Computed values

1. Hf0.49Al0.24Si0.15Sc0.12O1.15N0.45 glass: r²SCAN+rVV10 (remark: a learned potential made the glass) density 6.832 g/cm³, Young's modulus 162.082 GPa, mean coordination of the cations 5.326, mean bond length 2.021 Å, formation energy -2.922 eV/atom
2. Co79Hf16Ta5 glass: DFT (r2SCAN) (remark: a learned potential made the glass) density 11.0 g/cm³
3. Si0.55La0.25Sr0.2O1.24N0.29 glass: a learned potential density 4.114 g/cm³, number density 68.389 atoms/nm³, mean coordination of the cations 5.416
4. Ga2O3-GeO2-WO3-In2O3 glass (28 mol% Ga2O3, 26.7 mol% WO3 and 5.3 mol% In2O3, balance GeO2): r²SCAN+rVV10 (remark: a learned potential made the glass) density 4.92 g/cm³